DFT results

When tetragonal AsBaFZn [P4/nmm] is calculated with r2SCAN meta-GGA, the energy of formation is -2.12 eV/atom.

When orthorhombic As₂Mg₃O₈ [Cmce] is calculated with HSE06 hybrid DFT, the energy of formation is -2.10 eV/atom. In experiments on As2Mg3O8 (phase not stated), the formation enthalpy is -3091.3 kJ/mol (298 K).

We ran r2SCAN+rVV10 on orthorhombic CuHgI₃ [C222₁] and found that its energy of formation is -0.27 eV/atom.

When GdAl23Ge6O48 [Pm] is calculated with r2SCAN meta-GGA, the energy of formation is -2.96 eV/atom.

When cubic BAs [F-43m] is calculated with HSE06 hybrid DFT, the energy of formation is -0.11 eV/atom.

When tetragonal BaLa₂Se₄TeZn [I4/mcm] is calculated with r2SCAN+rVV10, the energy of formation is -1.92 eV/atom.

We ran r2SCAN meta-GGA on Mn3Os2Ir4 [I4/mmm] and found that its energy of formation is -0.28 eV/atom.

We ran r2SCAN meta-GGA on monoclinic CrO₄₈Ti₂₃ [Cm] and found that its energy of formation is -3.27 eV/atom.